Ru/o-ZrO2/Ru stack in short circuit ((111)-oriented Pca2_1 film, (0001)-oriented metal), 6 cation planes thick, hcp Ru strained to fit the film, abrupt single-domain model, polarization counted from cubic fluorite, with 1/2 O removed and 1/2 N added for each outermost cation at its top interface, polarized away from the top interface; r2SCAN+rVV10 (remark: not checked against measurements); film-center-to-bulk ratio of out-of-plane polarization 113 %